Simulation summary

We ran HSE06 on substitutional tungsten on the hafnium site in m-hafnium(IV) oxide (total spin moment of 1 μB in the +1 charge state and 2 μB in the 0 charge state) (remark: the host also self-traps holes; from an extrapolated curve; such barriers missed their lab check, and real ones can be far lower) and found that its classical capture barrier from the configuration-coordinate curves (hole capture at charge 0) is 1.93 eV.